First-principles data

Q: What does HISS give for O vacancy in the vicinity of the a-Al₂O₃/a-HfO₂ interface (0.1 Å into the amorphous Al2O3 from interface 1, at a site bonded to 1 Al + 2 Hf) (remark: one site in one model; a metastable level in HSE06; the glass itself may hold the carrier; the same calculation in HSE06 missed its lab check)?
A: The 0/-1 CTL referenced to the VBM of amorphous HfO₂ is 5.50 eV.

Task: estimate the HISS result for V_O–N complex near the a-HfO₂/a-SiO₂ interface (5.5 Å into the amorphous HfO2 from interface 1) (remark: one site in one model; a metastable level in HSE06; the same calculation in HSE06 missed its lab check).
Answer: +1/0 CTL referenced to the VBM of amorphous HfO₂ 2.34 eV

Task: estimate the HSE06 hybrid DFT result for H_i in the interfacial region of HfO₂ on Ge(001) (0.2 Å into the amorphous HfO2 from interface 1, the upper (001) face of Ge against HfO2, bonded to 1 O at charge +1, bonded to 1 O at charge -1) (remark: one site in one model; one charge is only metastable; includes a wider rearrangement of the stack; the H stays a proton, with its electrons on the stack's own atoms; not converged with the cell's size; this method missed its lab check).
Answer: +1/-1 CTL referenced to the VBM of amorphous HfO₂ 2.58 eV and E_CBM(a-HfO₂) − ε(+1/-1) 2.98 eV

Q: What does HSE06 hybrid DFT give for interstitial hydrogen near the interface of a HfO₂ layer on Ga-terminated GaAs(001) (0.7 Å into the amorphous HfO2 from interface 2, the lower cation-terminated (001) face of GaAs against HfO2, bonded to 1 O at charge +1, bonded to 1 O at charge -1) (remark: one site in one model; one charge is only metastable; the H stays a proton, with its electrons on the stack's own atoms; this method missed its lab check)?
A: The +1/-1 CTL referenced to the VBM of amorphous HfO₂ is 3.67 eV and the E_CBM(a-HfO₂) − ε(+1/-1) is 1.89 eV.

Task: estimate the HSE06 hybrid DFT result for near-interfacial nitrogen vacancy in the HfO₂/GaN(0001) system (6.2 Å into the GaN from interface 2, the N face, (000-1), of GaN against HfO2, at a site bonded to 4 Ga) (remark: one site in one model; a metastable level; this method missed its lab check).
Answer: +2/+1 CTL referenced to the VBM of amorphous HfO₂ 1.12 eV and E_CBM(a-HfO₂) − ε(+2/+1) 4.43 eV

Q: What does HSE06+D3(BJ) give for interstitial H near the interface of amorphous HfO2 on monolayer WSe2 (0.3 Å into the monolayer WSe2 from interface 1, bonded to 1 O at charge +1, bonded to 1 Hf at charge -1) (remark: one site in one model; one charge is only metastable; this method missed its lab check)?
A: The 0/-1 CTL referenced to the VBM of amorphous HfO₂ is 2.35 eV and the E_CBM(a-HfO₂) − ε(0/-1) is 3.20 eV.